First-principles data

Formula & Space group & System & Method & Remark & Result \\
\hline
Ag1 Ni4 Zr1 & F-43m & neutral Ag vacancy, simulation box of 24 atoms & MS0 & - & density of states within about 0.4 eV of the Fermi level 0.692 states/eV per atom \\
Mo1 Si1 Ta1 & Pnma & (100) face, 6.8 Å thick layer & PBEsol & - & surface energy 3.27 J/m2 \\
MgMn2O4 (magnesium manganite) & Fddd & Ti at the Mn position, 1 of 8 replaced & MS-PBEl & - & net spin moment of the cell 3 μB; largest spin moment on one atom 4.398 μB \\
Co8Al & I4/mmm & - & EAM (force field) & - & lowest optical phonon at the zone centre (negative if imaginary) 142.6 cm⁻¹ \\
Al5 Rh4 Ta1 & P4/mmm & Co at the Al position (site 1 of 3), 1 of 20 replaced & r²SCAN & - & density of states within about 0.4 eV of the Fermi level 0.287 states/eV per atom; spin polarisation near the Fermi level -3.45 %; net spin moment of the cell 2.576 μB; largest spin moment on one atom 2.150 μB \\
Hf1 Ir1 Mo1 Zr1 & F-43m & (110) face, 11.5 Å thick layer & HSE06 & - & calculated band gap 0.00 eV \\
O2 Sb2 Se3 Sr2 & C2/m & - & PBEsol & - & onset of strong absorption (10 per μm) 1.461 eV; reflectance at 589 nm 45.21 %; refractive index at 589 nm 4.024; extinction coefficient at 589 nm 2.033; refractive index at 193 nm 1.857; extinction coefficient at 193 nm 1.548 \\
Ag1 Al2 Li1 S4 & I-4 & neutral interstitial Al, 32 atoms per supercell, pure elements as reference & SOGGA & doubtful: it includes the strain energy of another functional's geometry & formation energy 3.25 eV \\
Ni2 Si4 Ti3 & C2/m & (001) face, 13.6 Å thick layer & r²SCAN & - & density of states within about 0.2 eV of the Fermi level 0.559 states/eV per atom \\
Al2SeS2 & Cc & - & r²SCAN & - & mean electron effective mass 0.40 m_e \\
F1 Ir1 S1 & - & freestanding sheet & HSE06 & - & calculated widest gap near the Fermi level 3.045 eV; calculated gap between filled and empty levels 3.045 eV \\
Ga3 Mn1 & Fmmm & - & r²SCAN & doubtful: two programs disagree under PBEsol & Poisson's ratio (Hill average) 0.325; longitudinal speed of sound in a polycrystal 3.797 km/s \\